Simulation summary

| formula | space group | theory | remark | result |
|---|---|---|---|---|
| HfTa$_2$Te$_6$ | C2/m, no. 12 | r²SCAN+rVV10 | the magnetic order is undecided | largest atomic moment 0.19 μB; magnetisation 0.03 T; size of the spin polarisation at Fermi level 2 %; lead of parallel spins over the best other order 0.0 meV per magnetic atom |
| ZnMnIn$_4$S$_8$ | Cm, no. 8 | r²SCAN+rVV10 | - | largest atomic moment 4.05 μB; magnetisation 0.00 T; lead of parallel spins over the best other order -73 meV per magnetic atom |
| NdScGe | I4/mmm | r2SCAN | 4f moments left out | largest atomic moment 0.25 μB; magnetisation 0.16 T; size of the spin polarisation at Fermi level 48 %; lead of parallel spins over the best other order 15 meV per magnetic atom |
| Zr$_2$CoGe$_2$ | C2/m, no. 12 | r2SCAN | - | largest atomic moment 1.08 μB; magnetisation 0.00 T; size of the spin polarisation at Fermi level 0.00 %; lead of parallel spins over the best other order -17 meV per magnetic atom |
| Mg24Zn7TiTe32 | P-43m | r²SCAN+rVV10 | the magnetic order is undecided | largest atomic moment 1.59 μB; magnetisation 0.01 T; lead of parallel spins over the best other order 0.0 meV per magnetic atom |
| Fe11O12 | P-1 | r²SCAN+U+rVV10 | - | largest atomic moment 3.87 μB; magnetisation 0.00 T; lead of parallel spins over the best other order -54 meV per magnetic atom |
| Ag$_2$FeSnSe$_4$ | I$\bar{4}$, no. 82 | r2SCAN | - | largest atomic moment 3.32 μB; magnetisation 0.00 T; lead of parallel spins over the best other order -16 meV per magnetic atom |
| Li$_3$FeHP$_2$O$_8$ | P$\bar{1}$, no. 2 | r²SCAN+U | - | largest atomic moment 3.45 μB; magnetisation 0.00 T; lead of parallel spins over the best other order -1 meV per magnetic atom |